crystal	space group	method	result
InSiTe2S	C2	r2SCAN+D3(BJ)	mean distance from Te to its nearest neighbour 2.512 Å; mean distance from S to its nearest neighbour 2.126 Å
NaAuBaTe₂	P2/c, #13	DFT-r2SCAN	mean distance from Te to its nearest neighbour 2.591 Å
Be₂Hg₄Te₅Se	Cm, #8	DFT-HSE06	mean distance from Te to its nearest neighbour 2.452 Å; mean distance from Se to its nearest neighbour 2.237 Å
Ga₂Te₅	C2/m, #12	r2SCAN+D3(BJ)	mean distance from Te to its nearest neighbour 2.702 Å
Cu₂InBTe₂Se₂	P1, #1	DFT-HSE06	mean distance from Te to its nearest neighbour 2.296 Å
Ge2Bi2Te3Se3	Cm	r2SCAN+D3(BJ)	mean distance from Te to its nearest neighbour 2.580 Å; mean distance from Se to its nearest neighbour 2.380 Å